LC-ωPBE-D3(BJ)/SMD//B3LYP-D4 predicts that the reaction of HF with In(OH)F(H₂O)–OIn(OH)₂(H₂O) (model compound for In₂O₃) that cleaves the In–O linkage in aqueous solution (3 added explicit waters, c(etchant) = 1 mol/L, via initial addition of the new group to the metal) (remark: this method missed its lab check; includes the metal's uptake of water; the metal may hold too few waters; forms with a further bridge, which can be much lower, were left out) has a Gibbs energy of the reactant complex relative to the separated reactants (25 °C) of -60.2 kJ/mol, a Gibbs energy of the first transition state relative to the separated reactants (In-F forms, 25 °C) of -37.1 kJ/mol, a Gibbs energy of the intermediate relative to the separated reactants (with the bond whole and a new group other than water on the metal, 25 °C) of -88.7 kJ/mol, a Gibbs energy of the second transition state relative to the separated reactants (In-O breaks, 25 °C) of -46.9 kJ/mol and a Gibbs energy of the product complex relative to the separated reactants (25 °C) of -54.2 kJ/mol.